## gas-phase dissociative ionization e⁻ + Ir(CO)(PMe3) → Ir(CO)⁺ + PMe3 + 2 e⁻
B2GP-PLYP-D3(BJ)//ωB97X-D3(BJ) results
remark: not checked against measurements
thermodynamic threshold energy at 0 K: 11.26 eV

## a-Si₃N₄ with 4.3 NH₂/nm² and 4.3 NH/nm², reaction NH2* + toluidine → C7H8N* + NH3 (toluidine = p-toluidine), 1.16 nm² cell
r2SCAN+rVV10 results
remark: this method missed its lab check on barriers; crowded by its periodic images; its edge-sharing tetrahedra may be unusually reactive; one patch of a glass that a learned potential made; the slab has a lower form
activation barrier relative to the adsorbed state: 1.84 eV
transition-state energy referenced to the reactants at infinite separation: 0.92 eV

## OH adsorbed on amorphous Si2N2O with 1.7 NH2, 3.4 OH and 3.4 NH per nm², coverage 0.85 per nm², intact
HSE06-D3//r2SCAN+rVV10 results
remark: not checked against measurements; one small patch, and a learned potential made the glass; the surface is metastable, as it has a lower form; a bond of the surface opens
binding energy to the surface (negative if bound): -2.21 eV

## amorphous InGaZnO4, Zn atom (neighbours O at 2.00, 2.12, 2.14 and 2.15 Å; H at 1.72 Å; nearest metal In at 3.07 Å; 1.72 Å from the defect) at an O vacancy holding two H (charge +2; as one H on metal and a hydroxyl; the missing O was bonded to 2 Ga and 1 Zn; nearest metals Ga at 2.0 Å, Zn at 2.1 Å, Ga at 2.5 Å, Ga at 3.1 Å and In at 3.4 Å)
HSE06 ΔSCF on r2SCAN geometries results
remark: not checked against measurements; a learned potential made the glass; without the cell's charged background, about 0.2 eV higher per unit of positive charge
Zn 2p core-level binding energy shift relative to the Zn average in the defect-free film: 0.16 eV

## amorphous SiO₂ dried to 1.4 free OH per nm², with strained Si atoms exposed, MoCl5 adsorbed on a full inhibitor layer of butanethiol (bound by BuSH → C4H9S* + H*; 0.7 per nm²), 1.45 nm² cell
rev-vdW-DF2//r2SCAN+rVV10 results
remark: not checked against measurements; one patch of a glass that a learned potential made; the slab has a lower form
molecular adsorption energy (negative if bound): -0.73 eV

## gaseous InMe(OEt), name: ethoxo(methyl)indium
binary-encounter-Bethe (BEB) theory on Hartree-Fock orbitals with an ωB97M-V threshold results
remark: not checked against measurements
total electron impact ionisation cross-section at 50 eV: 13.1 Å²
total electron impact ionisation cross-section at 70 eV: 14.1 Å²
total electron impact ionisation cross-section at 100 eV: 13.9 Å²
total electron impact ionisation cross-section at 200 eV: 11.3 Å²
total electron impact ionisation cross-section at 500 eV: 6.86 Å²
total electron impact ionisation cross-section at 1000 eV: 4.23 Å²

## bixbyite Sc₂O₃, H interstitial, charge +1, C1 symmetry
PBEsol at r2SCAN's lattice results
length of the defect's H-O bond: 1.026 angstrom
H···O distance from the defect H atom to the nearest acceptor it points toward: 1.627 angstrom

## Ge (P63/mmc), slip by 1/3[-12-10] on (10-10), between atomic planes 2.31 Å apart
LDA on r2SCAN geometries results
remark: not checked against measurements
γ_usf with in-plane atomic positions held fixed and relaxation along the plane normal: 1197 mJ/m²

## cubic AlP, Y on the Al site, neutral
HSE06 (partly with r2SCAN force constants) + T-matrix results
remark: not checked against measurements; from a small supercell, whose images affect the defect strongly
phonon frequency at the scattering resonance: 2.0 THz

## an extra Mg atom in amorphous Ta2O5, Fermi level at mid-gap
DFT (r2SCAN) results
remark: not checked against measurements; a learned potential made the glass
ground-state charge state: 2 e

## a (001) superlattice of perovskite SrTiO3 and LaAlO3, 1 and 1 cation planes in turn, stress-free, space group P4bm, pseudocubic axes a ≤ b, single domain at 0 K and fixed strain
DFT-LDA results
remark: the same calculation in r2SCAN+rVV10 missed its lab check; omits the quantum motion that keeps real SrTiO3 non-polar
relative permittivity perpendicular to the layers, evaluated between ±1 MV/cm: 25.9
polarization induced by 1 MV/cm (normal to the layers, in the stiffer sense): 2.21 μC/cm²
energy density stored at 1 MV/cm (normal to the layers, in the stiffer sense): 1.10 J/cm³
polarization induced by 1 MV/cm (normal to the layers, in the softer sense): 2.21 μC/cm²
energy density stored at 1 MV/cm (normal to the layers, in the softer sense): 1.11 J/cm³

## gas-phase reaction CH3CH2OH + SiF(OSiH3)3 → HF + Si(OSiH3)3(OCH2CH3), second reactant: a molecular model of a fluoride; surface modeled: silica
transition-state theory with Eckart tunneling on r2SCAN-D4//ωB97X-D3(BJ) results
remark: not checked against measurements
log10(k∞/cm³ molecule⁻¹ s⁻¹) at 100 °C: -26.7
log10(k∞/cm³ molecule⁻¹ s⁻¹) at 200 °C: -24.4
log10(k∞/cm³ molecule⁻¹ s⁻¹) at 300 °C: -23.0
log10(k∞/cm³ molecule⁻¹ s⁻¹) at 400 °C: -21.9

## Si (Fd3̄m), under a constant hydrostatic pressure of 8 GPa, in shear on (111) along [11-2], other stresses relaxed, stress and strain counted from the hydrostatic state
DFT (r2SCAN) results
Si–Si distance for the most elongated Si–Si neighbor pair under 17.5% shear strain: 2.326 angstrom
Si–Si distance for the most elongated Si–Si neighbor pair under 21% shear strain: 2.329 angstrom
Si–Si distance for the most elongated Si–Si neighbor pair under 24.5% shear strain: 2.333 angstrom
Si–Si distance for the most elongated Si–Si neighbor pair under 28% shear strain: 2.337 angstrom
Si–Si distance for the most elongated Si–Si neighbor pair under 31.5% shear strain: 2.341 angstrom
Si–Si distance for the most elongated Si–Si neighbor pair under 35% shear strain: 2.346 angstrom

## rock salt Al0.67Sc0.33N with compensating vacancies on 4.17% of the cation sites and compensating vacancies on 4.17% of the N sites, stress-free, one quasi-random Al30Sc16N46 cell
HSE06 on r2SCAN+rVV10 geometries results
remark: not checked against measurements
ΔEv relative to wurtzite (anion alignment): 0.34 eV
conduction band edge position relative to the wurtzite conduction band edge, aligned at the anions: 0.07 eV

## the reaction H2* + Br* → HBr* + H* on Al-terminated γ-TiAl(110)
r2SCAN+rVV10//rev-vdW-DF2 results
remark: the same calculation in rev-vdW-DF2 missed its lab check; only an estimate, as no saddle converged; the slab's lower magnetic state isn't used
barrier height from the separately adsorbed reactants: 1.56 eV

## reaction IrCp(CO)* → Ir(CO)* + (Cp)* on Ir(211)
RPBE//rev-vdW-DF2 results
remark: this method puts whole depositions too far uphill
reaction energy at infinite separation of the adsorbed species: -0.60 eV

## unsupported 6-cation-layer HfO₂ (001) slab cleaved from the antipolar Pbca phase, indexed on a 10.0 × 5.2 × 5.0 Å cell, at +1.5% biaxial strain, bare
r2SCAN+rVV10 results
remark: not checked against measurements
effective coordination number in cation layer 1 from the surface, averaged over both faces: 4.9
effective coordination number in cation layer 2 from the surface, averaged over both faces: 6.7
effective coordination number in cation layer 3 from the surface, averaged over both faces: 6.9

## the first transition state in the aqueous cleavage of the Si-O bond of Si(OH)-O at a corner of the prism Si6O9, on the edge between its two triangles, whose other corners bear H (a cluster model of SiO2) by HF with H3O⁺, 3 further explicit waters, etchant at 1 mol/L, its parts already together, associative path; at this point: Si-F forms and H transfer
ωB97M-V/SMD//B3LYP-D4 results
Si–O(leaving group) Wiberg bond index: 0.69
IAO charge on the central Si atom: 1.90 e
intrinsic atomic orbital (IAO) charge of the departing oxygen: -1.00 e
forming-bond Si–F Wiberg index: 0.22

## gaseous CH3I, name: iodomethane
PBE0-D3(BJ)//ωB97X-D3(BJ) results
IP_vert: 9.39 eV
adiabatic ionization energy (AIE): 9.31 eV

## Ge-substituted Pbca ZrO₂ (antipolar orthorhombic), Ge/(all cations) = 6.25%, clamped to the polar phase's (001) plane at +1% biaxial strain, in its own lowest orientation, one quasi-random Zr30Ge2O64 cell
DFT-LDA results
remark: not checked against measurements
total energy relative to the ferroelectric orthorhombic (Pca2_1) film: 15.4 meV per formula unit

## the gas-phase reaction TiCp2Cl2 + H2 → TiCp2HCl + HCl
transition-state theory on ωB97M(2)//PBE0-D3(BJ) results
remark: not checked against measurements
log10 of the effective first-order rate constant in s⁻¹ for 100 Pa of coreactant at 200 °C: -11.6
log10 of the effective first-order rate constant in s⁻¹ for 100 Pa of coreactant at 300 °C: -8.9
log10 of the effective first-order rate constant in s⁻¹ for 100 Pa of coreactant at 400 °C: -7.1

## aqueous conversion of [Al(OH)2(H2O)3]⁺ (trigonal bipyramidal, singlet) to [Al(OH)2(H2O)4]⁺ (octahedral, singlet), balanced by liquid water
r2SCAN-D4/SMD//B3LYP-D4 with no outer waters results
remark: not checked against measurements
Gibbs energy change under standard-state conditions at 25 °C: 1.6 kJ mol⁻¹

## wurtzite CoO(0001) with 5.7 bridging OH per nm² (a model of native cobalt oxide), reaction MoF6 → MoF5* + F*, 1.40 nm² cell, gas at 10 Pa
transition-state theory on optB88-vdW//r2SCAN+rVV10 results
remark: r2SCAN+rVV10 missed its lab check on sticking probabilities; a higher saddle may lie on the way; a lower path may exist; includes a rearrangement of the surface; other bonds change too; the saddle may be that of another motion; this method nearly closes the oxide's gap
Arrhenius activation energy of the surface reaction starting from the adsorbed state at 250 °C: 0.31 eV
log10 of the rate constant from the adsorbed state in s⁻¹ at 250 °C: 10.1

## diffusion of the Ru vacancy in bulk CsCl-type RuAl
RPBE results
remark: not checked against measurements
activation barrier for migration: 1.96 eV